Computed values

1. gaseous Rh((CH3)3CNH)(cod), cod: 1,5-cyclooctadiene: ωB97X-D3(BJ) dipole moment 1.28 D